[r2SCAN+rVV10] clean (110) surface of NiAl, reaction Ru(EtCp)2 → C14H17Ru* + H* (by C-H scission; Ru(EtCp)2 = bis(ethylcyclopentadienyl)ruthenium), 0.92 nm² periodic slab model (remark: crowded by its periodic images): Bader charge of the reacting Ni atom at the transition state = -1.17 e, Bader charge of the reacting C atom at the transition state = -0.41 e, Bader charge of the reacting H atom at the transition state = -0.12 e